Simulation summary

compound & space group & case & theory & remark & result & experiment \\
\hline
MgZnGe$_4$O$_{10}$ & #38 & - & r²SCAN & - & unit-cell parameter a 9.772 angstrom; lattice parameter b 3.584 angstrom; cell length c 9.704 angstrom & - \\
InAl$_2$P$_3$ & #8 & Cd incorporated on the In sublattice, on 1 of 6 sublattice sites & PBE & - & unit-cell parameter a 6.899 angstrom; lattice parameter b 11.96 angstrom; cell length c 6.540 angstrom; average nearest-neighbor distance at the 4-coordinate dopant site 2.579 angstrom; change in cell volume per atom -0.091 % & - \\
Pt & - & Cu on a lattice site, on 1 of 27 sublattice sites & MACE-MPA-0 (machine-learned potential) & - & ΔE$_{sub}$ -0.50 eV & - \\
InGaNAs (11-20) surface & #156 & 7.4-Å-thick slab & PBE & - & ionization energy 4.69 eV & - \\
TiSnS$_4$ (110) surface & #74 & 10.2-Å-thick slab & r²SCAN & - & electron affinity χ 5.43 eV & - \\
LaYV$_2$O$_8$ & #119 & - & PBEsol & - & formation energy per atom -3.03 eV/atom & - \\
Pt$_2$GeSi (010) surface & #26 & 18.3-Å-thick slab & PBE & - & surface formation energy 1.59 J m-2 & - \\
Pb3SeTe2 & I4/mmm & (110) surface, 9.5 Å film & PBE+rVV10L & - & computed E$_g$^dir 0.646 eV & - \\
Ge$_7$C & #215 & neutral vacant Ge site (next to 4 Ge), Ge-rich environment, 32 atoms per supercell & PBEsol & - & defect formation enthalpy ΔH$_f$ 1.20 eV & - \\
MoCrO$_4$ (100) surface & #65 & 6.5-Å-thick slab & PBE & not the ground state & surface formation energy 0.83 J m-2 & - \\
BiSbSeTe$_2$ & #160 & two-dimensional (2D) nanosheet, 2-layer-thick film & HSE06 & - & computed E$_{gap}$ 0.82 eV & - \\
Bi2Sb2SeTe5 & C2/m & sheet, 1 layer & r2SCAN+rVV10 & - & ionization energy 5.32 eV & - \\
α-Ga$_2$O$_3$ (0001) surface & - & 6.8-Å-thick slab & PBE+D3(BJ) & - & electron affinity χ 4.21 eV & Ga2O3 (β): electron affinity 4 eV (bulk) \\
Bi$_2$InSbS$_6$ & #8 & two-dimensional (2D) nanosheet, layer count 1 & PBE+D3 & - & ionization energy 6.61 eV & - \\
WO$_3$ & #221 & neutral interstitial Cu atom, periodic cell with 32 atoms & PBE+U & doubtful & total magnetic moment per cell 0.000 μ_B; largest atomic spin magnetic moment 0.000 μ_B & - \\
Cr3AlO4Cl4 & - & neutral O vacancy (next to 4 Cr) in a sheet, 24-atom cell, from the pure elements & PBE & doubtful: it includes the strain energy of another functional's geometry & defect formation enthalpy ΔH$_f$ 4.59 eV & - \\
MnFe$_2$CoNi$_2$ & #10 & - & PBE & - & unit-cell parameter a 4.167 angstrom; lattice parameter b 2.761 angstrom; cell length c 6.238 angstrom; theoretical density 8.119 g/cm3; mean nearest-neighbor separation 2.458 angstrom; lattice angle β of the conventional cell 102.2 deg & - \\
alpha-quartz SiO2 & P3121 & (0001) surface, 11.0 Å film & SevenNet-0+D3(BJ) (machine-learned potential) & - & surface formation energy 2.42 J m-2 & SiO2 (quartz, P3121): mean surface energy 0.78 J/m² (powder) \\
MgZnSn$_2$O$_6$ & #146 & Cu incorporated on the Zn sublattice, on 1 of 4 sublattice sites & r²SCAN & - & ΔE$_{sub}$ 2.53 eV & - \\
ZrSSe & #12 & two-dimensional (2D) nanosheet, layer count 1 & PBE & - & ionization energy 5.86 eV & - \\
Mg2GeSiN4 & P21 & - & r²SCAN & - & average ε$_∞$ 4.352; directionally averaged long-wavelength refractive index 2.086 & - \\
D019 WCo$_3$ & - & neutral interstitial N atom, periodic cell with 24 atoms & PBEsol & - & DOS within ~0.4 eV of E$_F$ 0.906 states/eV per atom; spin polarization P close to the Fermi level -2.59 %; total magnetic moment per cell 2.723 μ_B; largest atomic spin magnetic moment 0.239 μ_B & - \\
rocksalt ZrN & - & - & PBEsol & - & formation energy per atom -1.96 eV/atom & formation enthalpy -368.2 kJ/mol (cubic, 298 K) \\
InGaSSe & #160 & two-dimensional (2D) nanosheet, 2-layer-thick film & PBE+D3(BJ) & - & mean nearest-neighbor separation 2.508 angstrom; thickness d from the bottommost to the topmost atom 13.04 angstrom; average spacing between neighboring layers 8.023 angstrom & - \\